YSi₂NbO₈ (space group I-4), biaxial ε∥ = -3.6%, (001) plane; SevenNet-l3i5 (machine-learned potential); strain energy per atom: 32.46 meV per atom; avg. in-plane stress (+ = tension): -14.43 GPa
C (space group R-3m), -0.5% uniaxial strain along [1-100]; rev-vdW-DF2; strain energy per atom: 0.730 meV per atom; uniaxial tensile stress (negative in compression): -5.018 GPa
LaBiAl2O6 (space group R32), +1% biaxial strain in the (0001) plane; DFT (r2SCAN); strain energy per atom: 3.050 meV per atom; avg. in-plane stress (+ = tension): 4.441 GPa
Na6S5O (space group P31m), -1.5% biaxial strain in the (0001) plane; CHGNet 0.3.0 (machine-learned potential) (remark: doubtful: it relaxed to a cell whose proportions differ from the given one's by over 8%); strain energy per atom: 0.937 meV per atom; avg. in-plane stress (+ = tension): -0.460 GPa
Al₂PSb (space group R3m), biaxial ε∥ = -1.6%, (11-20) plane; DFT (PBEsol); strain energy per atom: 5.451 meV per atom; avg. in-plane stress (+ = tension): -2.195 GPa
MgHf₂O₅ (space group Cmcm), -0.8% [010] uniaxial strain; DFT (PBEsol); strain energy per atom: 0.536 meV per atom; uniaxial tensile stress (negative in compression): -1.671 GPa
RhCu₂Al₆ (space group C2/m), +2% [100] uniaxial strain; DFT (PBE); strain energy per atom: 2.754 meV per atom; uniaxial tensile stress (negative in compression): 2.773 GPa
Ba₂TiSnO₆ (space group P4/mmm), biaxial ε∥ = -2%, (110) plane; DFT (LDA) (remark: doubtful); strain energy per atom: 13.20 meV per atom
Ti₃VWC₅ (space group R3m), shear strain of +3% between the [0001] and [1-100] directions; PET-OMAD-S (machine-learned potential); strain energy per atom: 5.156 meV per atom; shear stress: 5.821 GPa
HfGeSiN₄ (space group Cm), biaxial ε∥ = +1.2%, (001) plane; PET-OMAD-S+D3(BJ) (machine-learned potential); strain energy per atom: 4.293 meV per atom; avg. in-plane stress (+ = tension): 5.414 GPa
Sn₂GeSiO₈ (space group Cmm2), biaxial ε∥ = -1.5%, (010) plane; MACE-MPA-0 (machine-learned potential); strain energy per atom: 8.412 meV per atom; avg. in-plane stress (+ = tension): -8.763 GPa
zinc-blende SiGe, biaxial ε∥ = +2.4%, (110) plane; DFT (r2SCAN); strain energy per atom: 14.60 meV per atom; avg. in-plane stress (+ = tension): 4.442 GPa
In2Ga2AlSb5 (space group R3m), -0.75% biaxial strain in the (0001) plane; DFT (PBE); strain energy per atom: 1.045 meV per atom; avg. in-plane stress (+ = tension): -0.691 GPa
ilmenite-type ZnTiO3 (space group R-3), +1.2% biaxial strain in the (11-20) plane; MACE-MPA-0 (machine-learned potential); strain energy per atom: 2.483 meV per atom; avg. in-plane stress (+ = tension): 3.019 GPa
α-LiAlO₂ (space group R-3m), -0.5% [0001] uniaxial strain; RPBE; strain energy per atom: 0.160 meV per atom; uniaxial tensile stress (negative in compression): -1.211 GPa
SiGe₃ (space group P-4m2), under biaxial strain of +3.6% in the (001) plane, other dimensions fixed; DFT (LDA); strain energy per atom: 29.61 meV per atom; avg. in-plane stress (+ = tension): 5.728 GPa
Zr2GeSiO8 (space group P-4m2), -1.5% biaxial strain in the (100) plane; rigid-ion Morse (force field); strain energy per atom: 3.676 meV per atom; avg. in-plane stress (+ = tension): -1.501 GPa
TaMoO4, sheet, -1.5% biaxial strain in its plane; MACE-MPA-0 (machine-learned potential); strain energy per atom: 8.142 meV per atom; average in-plane stress (tensile positive): -3.305 N/m
YSc₃Al₂N₆ (space group C2), biaxial ε∥ = -2%, (001) plane; MACE-MPA-0 (machine-learned potential); strain energy per atom: 13.60 meV per atom; avg. in-plane stress (+ = tension): -10.19 GPa
TiWCr2C2 (space group P4mm), -0.75% uniaxial strain along [110]; PET-MAD-S 1.6 (machine-learned potential); strain energy per atom: 1.067 meV per atom; uniaxial tensile stress (negative in compression): -4.087 GPa
CdHgSSe (space group R3m), -3% biaxial strain in the (0001) plane; SCAN; strain energy per atom: 14.58 meV per atom; avg. in-plane stress (+ = tension): -2.838 GPa
ZrTiO₄ (space group Cmmm), biaxial ε∥ = +0.8%, (100) plane; DFT (PBEsol); strain energy per atom: 2.128 meV per atom; avg. in-plane stress (+ = tension): 4.023 GPa
SnGe3 (space group P3m1), +1.2% uniaxial strain along [0001]; DFT (PBEsol); strain energy per atom: 1.321 meV per atom; uniaxial tensile stress (negative in compression): 1.444 GPa
Bi2Te3 (space group R-3m), +1% biaxial strain in the (0001) plane; CHGNet 0.3.0+D3(BJ) (machine-learned potential); strain energy per atom: 0.446 meV per atom; avg. in-plane stress (+ = tension): 0.194 GPa